r2SCAN+rVV10 run on Si–C–O–H glass (31 at.% Si, 53 at.% C, 10 at.% O and 6 at.% H, density 2.655 g/cm³) (remark: a learned potential made the glass) finished: isotropic pressure = 2.6 GPa
r2SCAN+rVV10 run on silicon-boron-carbon-nitrogen glass (16 at.% Si, 30 at.% B, 35 at.% C and 19 at.% N, density 2.620 g/cm³) (remark: a learned potential made the glass) finished: isotropic pressure = -0.5 GPa
r2SCAN+rVV10 run on Si–N–O–H glass (53 at.% Si, 26 at.% N, 8 at.% O and 13 at.% H, density 2.185 g/cm³) (remark: a learned potential made the glass) finished: isotropic pressure = -1.5 GPa
r2SCAN+rVV10 run on Si₀.₆₆₇N₀.₃₃₃:H glass (0.2 at.% H, density 2.9 g/cm³) (remark: a learned potential made the glass) finished: isotropic pressure = 6.3 GPa
r2SCAN+rVV10 run on amorphous Si47N25H19C9 at 2.020 g/cm³ (remark: a learned potential made the glass) finished: isotropic pressure = -2.8 GPa
r2SCAN+rVV10 run on Si:H glass (43 at.% H, density 1.873 g/cm³) (remark: a learned potential made the glass) finished: isotropic pressure = 2.9 GPa
r2SCAN+rVV10 run on amorphous C64Si36 at 2.043 g/cm³ (remark: a learned potential made the glass) finished: isotropic pressure = -3.0 GPa
r2SCAN+rVV10 run on SiC₄ glass (density 3.013 g/cm³) (remark: a learned potential made the glass) finished: isotropic pressure = 6.6 GPa
r2SCAN+rVV10 run on Si₄N₅H glass (density 2.869 g/cm³) (remark: a learned potential made the glass) finished: isotropic pressure = -2.9 GPa
r2SCAN+rVV10 run on Si₃N₂ glass (density 2.467 g/cm³) (remark: a learned potential made the glass) finished: isotropic pressure = -5.4 GPa
r2SCAN+rVV10 run on C:H glass (5 at.% H, density 3.457 g/cm³) (remark: a learned potential made the glass; the glass is under strong stress) finished: isotropic pressure = 31.3 GPa
r2SCAN+rVV10 run on amorphous Si54H34N12 at 2.168 g/cm³ (remark: a learned potential made the glass) finished: isotropic pressure = 3.6 GPa
r2SCAN+rVV10 run on silicon-carbon-nitrogen glass (57 at.% Si, 31 at.% C and 12 at.% N, density 2.736 g/cm³) (remark: a learned potential made the glass) finished: isotropic pressure = -5.0 GPa
r2SCAN+rVV10 run on silicon-boron-nitrogen glass (24 at.% Si, 47 at.% B and 29 at.% N, density 2.443 g/cm³) (remark: a learned potential made the glass) finished: isotropic pressure = 0.4 GPa
r2SCAN+rVV10 run on amorphous Si68H20N12 at 2.412 g/cm³ (remark: a learned potential made the glass) finished: isotropic pressure = 3.9 GPa
r2SCAN+rVV10 run on amorphous Si52N34H14 at 2.393 g/cm³ (remark: a learned potential made the glass) finished: isotropic pressure = -1.4 GPa